Compound; Space group; Functional; Result
NbCo2B4; Immm; DFT (r2SCAN); "ε2^inter(0.5 eV) 40; ε2^inter(0.75 eV) 29; ε2^inter(1 eV) 21; ε2^inter(1.25 eV) 28; ε2^inter(1.5 eV) 26; ε2^inter(2 eV) 23"
Bi₄AuRh₃Sr₂; P-4m2, #115; r²SCAN+rVV10; "ε2^inter(3 eV) 7.3; ε2^inter(5 eV) 7.6"
PaPb₂Rb₂S₆; C2/m, #12; r²SCAN+rVV10; "ε2^inter(0.5 eV) 4.7; ε2^inter(0.75 eV) 0.90; ε2^inter(1 eV) 1.8; ε2^inter(1.25 eV) 1.6; ε2^inter(1.5 eV) 0.94; ε2^inter(2 eV) 0.34"
Co2GaGe; P4/mmm; DFT (r2SCAN); "ε2^inter(0.5 eV) 16; ε2^inter(0.75 eV) 20; ε2^inter(1 eV) 11; ε2^inter(1.25 eV) 10; ε2^inter(1.5 eV) 13; ε2^inter(2 eV) 18"
Cu2HfSi; Cmcm; DFT (r2SCAN); "ε2^inter(0.5 eV) 21; ε2^inter(0.75 eV) 26; ε2^inter(1 eV) 27; ε2^inter(1.25 eV) 25; ε2^inter(1.5 eV) 23; ε2^inter(2 eV) 23"
Cu₂PdTi₂; P4/nmm, #129; DFT (r2SCAN); "ε2^inter(0.5 eV) 56; ε2^inter(0.75 eV) 32; ε2^inter(1 eV) 34; ε2^inter(1.25 eV) 27; ε2^inter(1.5 eV) 26; ε2^inter(2 eV) 22"
BeFe₂W; Fm-3m, #225; DFT (r2SCAN); "ε2^inter(3 eV) 27; ε2^inter(5 eV) 9.7"
IrPbTlO₄; Imma, #74; DFT (r2SCAN); "ε2^inter(3 eV) 3.2; ε2^inter(5 eV) 4.6"
Al₉Mn₂Ba; P6/mmm, #191; DFT (r2SCAN); "ε2^inter(3 eV) 17; ε2^inter(5 eV) 8.0"
InPt₄Y₂Ge₃; P-4m2, #115; DFT (r2SCAN); "ε2^inter(0.5 eV) 54; ε2^inter(0.75 eV) 25; ε2^inter(1 eV) 24; ε2^inter(1.25 eV) 18; ε2^inter(1.5 eV) 15; ε2^inter(2 eV) 13"
SnLu₃C; Pm-3m, #221; DFT (r2SCAN); "ε2^inter(3 eV) 11; ε2^inter(5 eV) 5.2"
InAu₂CaBa; I-4m2, #119; DFT (r2SCAN); "ε2^inter(3 eV) 6.8; ε2^inter(5 eV) 5.1"
Nb2FeAu; P4/mmm; DFT (r2SCAN); "ε2^inter(0.5 eV) 129; ε2^inter(0.75 eV) 85; ε2^inter(1 eV) 54; ε2^inter(1.25 eV) 38; ε2^inter(1.5 eV) 34; ε2^inter(2 eV) 23"
CuTi₄O₂; Cmcm, #63; DFT (r2SCAN); "ε2^inter(3 eV) 13; ε2^inter(5 eV) 7.5"
RuIr3; I4/mmm; DFT (r2SCAN); "ε2^inter(3 eV) 21; ε2^inter(5 eV) 6.2"
ZnMgSc; P-62m, #189; DFT (r2SCAN); "ε2^inter(0.5 eV) 81; ε2^inter(0.75 eV) 47; ε2^inter(1 eV) 43; ε2^inter(1.25 eV) 37; ε2^inter(1.5 eV) 28; ε2^inter(2 eV) 14"
In₂Zr₅Sc; Pbam, #55; DFT (r2SCAN); "ε2^inter(3 eV) 13; ε2^inter(5 eV) 5.5"
AuNi₂Mo; P4/mmm, #123; DFT (r2SCAN); "ε2^inter(0.5 eV) 71; ε2^inter(0.75 eV) 52; ε2^inter(1 eV) 47; ε2^inter(1.25 eV) 37; ε2^inter(1.5 eV) 30; ε2^inter(2 eV) 29"
YSr₄Se₅; I4/m, #87; r²SCAN+rVV10; "ε2^inter(0.5 eV) 2.2; ε2^inter(0.75 eV) 1.6; ε2^inter(1 eV) 0.84; ε2^inter(1.25 eV) 0.58; ε2^inter(1.5 eV) 0.40; ε2^inter(2 eV) 0.21"
GaFe₃; Pm-3n, #223; DFT (r2SCAN); "ε2^inter(0.5 eV) 44; ε2^inter(0.75 eV) 30; ε2^inter(1 eV) 23; ε2^inter(1.25 eV) 20; ε2^inter(1.5 eV) 22; ε2^inter(2 eV) 20"
La₄P₂SeCl; P2/m, #10; r²SCAN+rVV10; "ε2^inter(0.5 eV) 25; ε2^inter(0.75 eV) 25; ε2^inter(1 eV) 10; ε2^inter(1.25 eV) 4.2; ε2^inter(1.5 eV) 2.3; ε2^inter(2 eV) 1.3"
Al₄RhMg₂Ge₂; I4/mmm, #139; DFT (r2SCAN); "ε2^inter(3 eV) 28; ε2^inter(5 eV) 8.3"
In₅PtMg₈; I-4m2, #119; DFT (r2SCAN); "ε2^inter(0.5 eV) 183; ε2^inter(0.75 eV) 100; ε2^inter(1 eV) 63; ε2^inter(1.25 eV) 41; ε2^inter(1.5 eV) 36; ε2^inter(2 eV) 24"
Ca2Pd2Zn; C2/c; DFT (r2SCAN); "ε2^inter(0.5 eV) 65; ε2^inter(0.75 eV) 38; ε2^inter(1 eV) 27; ε2^inter(1.25 eV) 20; ε2^inter(1.5 eV) 16; ε2^inter(2 eV) 12"
Ta2Ni3Pt4; C2/m; DFT (r2SCAN); "ε2^inter(0.5 eV) 66; ε2^inter(0.75 eV) 40; ε2^inter(1 eV) 33; ε2^inter(1.25 eV) 32; ε2^inter(1.5 eV) 31; ε2^inter(2 eV) 27"
RuCo₂Sc₈; C2/m, #12; DFT (r2SCAN); "ε2^inter(3 eV) 18; ε2^inter(5 eV) 6.6"
AgCuBa; I-4m2, #119; DFT (r2SCAN); "ε2^inter(3 eV) 5.9; ε2^inter(5 eV) 2.9"
Al₂Rh₂NiMnTi₂; P-4m2, #115; DFT (r2SCAN); "ε2^inter(3 eV) 23; ε2^inter(5 eV) 9.5"
In₃PdBa₂; Cm, #8; DFT (r2SCAN); "ε2^inter(0.5 eV) 47; ε2^inter(0.75 eV) 54; ε2^inter(1 eV) 36; ε2^inter(1.25 eV) 30; ε2^inter(1.5 eV) 21; ε2^inter(2 eV) 15"
ZnAuPtTi; F-43m, #216; DFT (r2SCAN); "ε2^inter(3 eV) 12; ε2^inter(5 eV) 11"
LaPtAl2Ge; I4mm; DFT (r2SCAN); "ε2^inter(3 eV) 15; ε2^inter(5 eV) 8.5"
Pt₂Ir₂La₃Ge₄; Immm, #71; DFT (r2SCAN); "ε2^inter(0.5 eV) 37; ε2^inter(0.75 eV) 28; ε2^inter(1 eV) 29; ε2^inter(1.25 eV) 21; ε2^inter(1.5 eV) 17; ε2^inter(2 eV) 13"